Computed values

* GaMo4Se8 (Imm2): r2SCAN n-type DOS effective mass 6.0 m₀, conduction-band effective DOS at room temperature 3.7e+20 cm^-3, energy offset of the next same-spin conduction band 0.89 eV, opposite-spin CB edge relative to the overall CB minimum 0.79 eV, effective hole mass 4.6 m₀, valence-band density-of-states effective mass 4.2 m₀
* FeHfF6 (P-1): r2SCAN+U n-type DOS effective mass 14 m₀, conduction-band effective DOS at room temperature 1.4e+21 cm^-3, energy offset of the next same-spin conduction band 0.03 eV, effective hole mass 44 m₀, valence-band density-of-states effective mass 26 m₀, N_V (300 K) 3.3e+21 cm^-3
* CsAg2Br2Cl (Cmcm): r2SCAN+rVV10 n-type DOS effective mass 0.38 m₀, conduction-band effective DOS at room temperature 5.9e+18 cm^-3, energy separation to the next conduction band 1.78 eV, effective hole mass 4.5 m₀, valence-band density-of-states effective mass 6.3 m₀, N_V (300 K) 4e+20 cm^-3
* C10H13AgO2S2 (P-1): r2SCAN+rVV10 n-type DOS effective mass 5.7 m₀, conduction-band effective DOS at room temperature 3.4e+20 cm^-3, energy separation to the next conduction band 0.05 eV, effective hole mass 2.1 m₀, valence-band density-of-states effective mass 4.2 m₀, N_V (300 K) 2.2e+20 cm^-3
* NaFeVS3 (P21/m): r2SCAN n-type DOS effective mass 7.5 m₀, conduction-band effective DOS at room temperature 5.1e+20 cm^-3, energy offset of the next same-spin conduction band 0.01 eV, effective hole mass 2.3 m₀, valence-band density-of-states effective mass 3.7 m₀, N_V (300 K) 1.8e+20 cm^-3
* Mn3OF5 (P1): r2SCAN+U n-type DOS effective mass 4.0 m₀, conduction-band effective DOS at room temperature 2e+20 cm^-3, energy offset of the next same-spin conduction band 0.77 eV, effective hole mass 26 m₀, valence-band density-of-states effective mass 15 m₀, N_V (300 K) 1.5e+21 cm^-3
* BaIrF6 (R-3m): r2SCAN n-type DOS effective mass 10 m₀, conduction-band effective DOS at room temperature 8.1e+20 cm^-3, energy offset of the next same-spin conduction band 2.76 eV, opposite-spin CB edge relative to the overall CB minimum 2.48 eV, effective hole mass 14 m₀, valence-band density-of-states effective mass 8.5 m₀
* ZnSb2O(PO4)2 (P2_12_12_1): r2SCAN n-type DOS effective mass 8.9 m₀, conduction-band effective DOS at room temperature 6.7e+20 cm^-3, energy separation to the next conduction band 0.00 eV, effective hole mass 3.2 m₀, valence-band density-of-states effective mass 5.8 m₀, N_V (300 K) 3.5e+20 cm^-3